Formula	Space group	System	Theory	Remark	Magnetic moment [μB/atom]	measured
IrCo2PtSi4	Pmmm	lattice parameters set to IrCo2NiSi4 values	r2SCAN	-	0.2	-
TaIrCo4	F-43m	biaxial ε_∥ = +0.75%, (001) plane	HSE06	-	1.3	-
MnGe4Te5	I4	-	PBEsol+U+SOC	not the ground state	0.5	-
C4H12Cl2CoN20	P4nc	under 8 GPa	PBEsol	-	0.0	-
VAu2	Cmcm	-0.5% biaxial strain in the (001) plane	r2SCAN	-	0.0	-
Np2Te5	P42/nmc	+1.5% uniaxial deformation along [110]	r2SCAN	-	1.0	-
Ba2PtNiO6	Fm-3m	-	WC	-	0.4	-
Heusler ZrCo2Al	-	lattice parameters set to ZrCo2Ga values	PBEsol	-	0.2	unstrained ZrCo2Al (L2_1, Fm-3m): saturation moment per atom = 0.15 μB
MnAl	P4/mmm	parallel spins	PBEsol	-	1.1	-
Mn2CuGe	P4/mmm	AFM ↑↓↑↓	PBEsol	-	0.0	-
Ca2FeIr4Ge3	P-4m2	-	PBEsol	-	0.3	-
CoAg4Cu5	P3m1	-	LDA	-	0.0	-
CaMn2Sb2	P-3m1	biaxial ε_∥ = +1%, (0001) plane	LDA	not the ground state	1.4	-
ErCuO3	R-3c	-	HSE06	not the ground state	0.6	-
HoCoC	P42/mmc	under 2.5 GPa	rMS-RPBEl	-	1.5	-
Hf4Fe4Cu2Rh2AlIn3	Fmm2	-	HSE06	-	0.3	-